Computed values

With PBEsol ΔSCF on r2SCAN+rVV10 geometries, we obtain for a surface Mo atom (bonded to 10 Mo, and to 2 N of the adsorbate; level with the adsorbate-free surface's top heavy atom; one of 2 alike) beside intact adsorbed N2 on clean Mo(110) surface (coverage = 0.89/nm2) a Mo 3d5/2 BE (vs. E$_F$, one-point calibration to experiment) of 227.92 eV and a Mo 3d5/2 core-level shift with respect to the substrate line of 0.02 eV.